We ran r2SCAN meta-GGA on Ti at the Σ13 (510)[001] symmetric tilt grain boundary in fcc Cu (substituting for Cu 2.2 Å from the boundary plane, one solute atom per 0.98 nm²) (remark: this method missed its lab check) and found that its solute segregation energy, referenced to a substitutional site in bulk Cu (negative values favour segregation) is -0.18 eV.